Computed values

1. α-K3NiO2, (001) surface: RPBE (remark: relaxed again into space group P4_2/mnm, with a volume 14% larger than its try's) RPBE adsorption energy of CO -1.82 eV
2. ZrSiS (P4/nmm), (001) surface, slab: large: RPBE RPBE adsorption energy of CO -0.07 eV
3. PtTl (P6/mmm), (0001) surface: RPBE RPBE adsorption energy of CO -0.82 eV
4. Al3W (C2/m), (001) surface, slab: large: RPBE RPBE adsorption energy of CO -0.44 eV